Crystal, System, Method, Mean Bader charge (added H bonded to 1 C) [e], Mean H-C bond length (added H bonded to 1 C) [Å]
4H-SiC(11-20) dosed from the pristine state to 3.7 adsorbed HCl per nm², 1.07 nm² cell, r2SCAN+rVV10, 0.09, 1.095